Computed values

With GFN1-xTB (tight binding), we obtain for an ultrathin sheet of WMoSe4 (+1% biaxial strain in its plane) a hole effective mass (harmonic mean over directions) of 0.949 m_0, a strain energy of 2.108 meV atom⁻¹ and an average in-plane stress (tensile positive) of 1.042 N/m.
With RPBE, we obtain for Mg2ZnCdO4 in P-4m2 (+2% uniaxial strain along [110], other dimensions held) (remark: doubtful) a hole effective mass (harmonic mean over directions) of 0.724 m_0.
Calculations on GeSiO4 in P-6m2 (at 2 GPa) with LAK (remark: doubtful) yield a hole effective mass (harmonic mean over directions) of 2.484 m_0.
With PW91, we obtain for OsSbSe in P21/c (+1.6% biaxial strain in the (001) plane) (remark: doubtful) a hole effective mass (harmonic mean over directions) of 1.130 m_0.
Calculations on cubic SrTiO3 (-4.5% biaxial strain in the (111) plane, other dimensions held) with GGA-PBE yield a hole effective mass (harmonic mean over directions) of 1.095 m_0, a strain energy of 71.99 meV atom⁻¹ and a mean in-plane stress σ_∥ (positive = tensile) of -23.10 GPa.
With GGA-PBEsol, we obtain for Zr5SiN8 in I-4 (remark: doubtful) a hole effective mass (harmonic mean over directions) of 1.533 m_0.
Calculations on GeO2 in Pccn (+3% biaxial strain in the (001) plane) with r²SCAN (remark: doubtful) yield a hole effective mass (harmonic mean over directions) of 2.605 m_0.
Calculations on ScGa2AlN4 in Pm with GGA-PBEsol (remark: doubtful) yield a hole effective mass (harmonic mean over directions) of 0.589 m_0.
With GGA-PBE, we obtain for SrPbTi2O6 in Fm-3m (-0.75% uniaxial strain along [111]) (remark: doubtful) a hole effective mass (harmonic mean over directions) of 1.422 m_0.
With GGA-PBE, we obtain for Zn2NBr in Pnma (+2.4% biaxial strain in the (100) plane, other dimensions held) (remark: doubtful) a hole effective mass (harmonic mean over directions) of 0.718 m_0.
With r²SCAN, we obtain for In3ScN4 in P3m1 (on the lattice of In3AlN4) a hole effective mass (harmonic mean over directions) of 0.668 m_0, a modulus of rigidity (Hill average) of 48.42 GPa, a Hill Young's modulus E_H of 133.9 GPa, an elastic constant C11 of 267.4 GPa and an elastic constant C12 of 167.8 GPa.
With revPBE, we obtain for a sheet of Sn3V2O8 (+3.6% biaxial strain in its plane) a hole effective mass (harmonic mean over directions) of 1.670 m_0, a strain energy of 4.177 meV atom⁻¹ and an average in-plane stress (tensile positive) of 0.696 N/m.
With GGA-PBE, we obtain for InGaAl2O6 in R3 (-0.8% biaxial strain in the (0001) plane) a hole effective mass (harmonic mean over directions) of 1.732 m_0, a strain energy of 2.035 meV atom⁻¹ and a mean in-plane stress σ_∥ (positive = tensile) of -3.777 GPa.
Calculations on InAl4GaN6 in P3m1 (+3% biaxial strain in the (10-10) plane, other dimensions held) with LDA yield a hole effective mass (harmonic mean over directions) of 0.716 m_0, a strain energy of 27.16 meV atom⁻¹ and a mean in-plane stress σ_∥ (positive = tensile) of 12.44 GPa.
With GGA-PBE, we obtain for K4NaAgCl6 in Cmmm (+3.38% shear strain between [010] and [001]) (remark: doubtful: the differences between the cells may be largely numerical noise or rounding) a hole effective mass (harmonic mean over directions) of 1.944 m_0.
Calculations on HfZrO4 in Pc with GGA-PBEsol yield a hole effective mass (harmonic mean over directions) of 1.811 m_0.